Simulation summary

ZrPt6Cu intermetallic (P4/mmm, tetragonal) was studied in EAM (force field), where its bulk modulus B_0 equals 201 GPa.
Within DFT-PBEsol, Ag4HgGe2Te7 (Cc, monoclinic) is found to have a volume of 30.7 Å³ per atom.
Pb3HgZn3S7 (R3m) was studied in OFR2, where its computed minimum direct band gap equals 0.937 eV.
Within PET-OMat-S (machine-learned potential), RuIrCo intermetallic (P3m1, trigonal) (remark: without LO-TO splitting) is found to have a top zone-centre optical mode of 262 cm^-1.